Simulation summary

Calculations on Ba3Bi2O6 (space group I4/mmm) with MACE-MPA-0 (machine-learned potential) yield an elastic constant C44 of 24.39 GPa, a ν_VRH of 0.281, a longitudinal wave velocity of the polycrystalline aggregate of 4.024 km/s, a transverse wave speed cT in a polycrystalline solid of 2.219 km/s and a Debye temperature ΘD from the average sound velocity of 271.4 K. Calculations on Na₂O (space group Pn3̄m) with PET-OMAD-S (machine-learned potential) yield a GH of 17.97 GPa, an aggregate Young's modulus Y (VRH) of 45.76 GPa, an elastic constant C11 of 40.80 GPa, an elastic constant C12 of 30.03 GPa, an elastic constant C44 of 37.82 GPa and a ν_VRH of 0.273. With LDA, we obtain for ordered W₀.₇₅Mo₀.₂₅Se₂ (space group Imm2) (under biaxial strain of +1% in the (001) plane) (remark: doubtful) an effective mass of electrons of 0.52 m_0. Calculations on a two-dimensional (2D) nanosheet of ordered SnS₀.₅Se₀.₅ with HSE06@PBE yield an electron affinity (EA) of 3.13 eV. With LDA, we obtain for PtNiSi₂ (space group Pmc2₁) an electronic density of states near the Fermi level (within about 0.2 eV) of 0.256 states/eV per atom. Calculations on Ca2TiVO6 (space group P4/mmm) (at 1.5 GPa) with PBEsol (remark: doubtful) yield a net magnetization of 0.05 μB/atom. Calculations on a two-dimensional (2D) nanosheet of ordered VSe₁.₅Te₀.₅ (in-plane strain: -2.4%, biaxial) with r2SCAN (remark: doubtful) yield an ionization energy of 4.83 eV. With optB88-vdW, we obtain for ordered MoS₀.₂₅Se₁.₇₅ (space group P3m1) an effective mass of electrons of 0.61 m_0. With r2SCAN, we obtain for In₆PAs₂Sb₃ (space group P3m1) an atomic volume of 31.3 Å3/atom. Calculations on Ga4TeSe3 (space group P-3m1) (P-3m1 order with 17% unlike pairs) with PBE+D3(BJ) yield an effective mass of electrons of 0.09 m_0. Calculations on brookite TiO₂ (space group Pbca) (under biaxial strain of -1.5% in the (100) plane) with PBE yield a lowest zone-centre optic mode frequency (negative when imaginary) of 116.2 1/cm. With PBEsol, we obtain for SrPbHf₂S₆ (space group Amm2) a ρ of 6.074 g/cm^3, an average nearest-neighbour interatomic distance of 2.577 Å, a unit cell dimension a of 5.036 Å, a cell length b of 9.581 Å, a c lattice constant of 9.566 Å and an avg. NN distance at the S site (2 neighbors) of 2.506 Å.